Simulation summary

formula	space group	system	measured	theory	remark	result
AuHf$_{2}$	No. 139	neutral Hf-site vacancy, 27-atom supercell at -0.75% equibiaxial strain parallel to (001), Hf-rich growth conditions	-	PET-OMAD-S (machine-learned potential)	-	formation energy 2.9 eV
Ga$_{5}$InAs$_{6}$(010) surface	No. 8	12.4 Å thick film	-	PBE	-	ionization potential 4.9 eV
ordered HgTe$_{0.75}$S$_{0.25}$	No. 215	-	-	PET-OMat-S (machine-learned potential)	-	formation energy from the elements -0.1 eV/atom
Si$_{5}$CGe$_{4}$	No. 119	Ga-on-Si substitution (site 3 of 3), dopant: Ga, 10%	-	GFN1-xTB (tight binding)	-	electronic density of states near the Fermi level (within about 0.4 eV) 0.194 states/eV per atom
Ti3GeO8	P3m1	-	-	PET-MAD-S 1.6 (machine-learned potential)	doubtful: the cell and its end members may not have kept one structure	energy of mixing ΔE$_{mix}$ (reference states: TiO$_{2}$ and GeO$_{2}$, both in space group P63/mmc) -28.45 meV per atom
LiNa$_{7}$B$_{4}$O$_{10}$	No. 1	-	-	MACE-MPA-0 (machine-learned potential)	-	B$_{0}$ 46 GPa
ordered Sc$_{0.6}$Ga$_{0.4}$N(100) surface	No. 12	9.0 Å thick film	-	r2SCAN	-	ionization potential 4.4 eV
Al$_{4}$CuRu(100) surface	No. 129	4.1 Å thick film	-	PBE+rVV10L	-	electron work function 4.4 eV
w-BN(10-10) surface	No. 186	4.4 Å thick film	-	PW91	doubtful: it includes the strain energy of another functional's geometry	surface energy γ 0.2 J/m^2
SC16 GaAs	Pa-3	(001) surface, 10.6 Å film	GaAs (F-43m): surface energy 0.73 J/m² (single crystal, (110) face, indentation bend fracture)	r2SCAN	-	surface energy γ 0.5 J/m^2
MgZn3O4	I-42m	Ni substituting for Zn (site 1 of 2), 1 in 12	-	vdW-DF	-	net spin magnetization integrated over the cell 2.063 μB; max. atomic spin moment m$_{s}$ 1.570 μB
rock-salt ZrN	No. 225	-	formation enthalpy -368.2 kJ/mol (cubic, 298 K)	r2SCAN	doubtful: it includes the strain energy of another functional's geometry	formation energy from the elements -2.0 eV/atom